1. Fe6CoPt2Ru (P4mm): r2SCAN density of states within about 0.2 eV of the Fermi energy 0.717 states/eV per atom, degree of spin polarisation around EF -21.60 %, largest atomic spin magnetic moment 3.229 μB
2. Ti2CoCu (I4/mmm): LDA (remark: doubtful: it includes the strain energy of another functional's geometry) heat of formation -0.14 eV per atom
3. Fe8Ag intermetallic (No. 139): r2SCAN cell volume per atom 12.5 Å³/atom
4. ordered Ba0.5Ca0.5Se0.5Te0.5 (No. 160): TASK calculated Eg 2.87 eV
5. NpNi2Ge2 (I4/mmm): HLE17 density of states within about 0.4 eV of the Fermi energy 1.036 states/eV per atom, largest atomic spin magnetic moment 4.281 μB
6. CoNi5In2 intermetallic (No. 139): r2SCAN density of states within about 0.2 eV of the Fermi energy 0.765 states/eV per atom, degree of spin polarisation around EF -66.22 %, G_Hill 45.20 GPa, Hill-averaged Young's modulus 123.4 GPa, elastic stiffness constant C11 249.9 GPa, elastic stiffness constant C12 55.65 GPa
7. As3Ga7Sb4 (No. 146): PBEsol cell volume per atom 25.9 Å³/atom
8. Bi2LaSi (No. 123): PET-OMat-S (machine-learned potential) G_Hill 15.97 GPa, Hill-averaged Young's modulus 43.61 GPa, elastic stiffness constant C11 73.55 GPa, elastic stiffness constant C12 62.88 GPa, elastic stiffness constant C13 41.18 GPa, elastic stiffness constant C33 61.60 GPa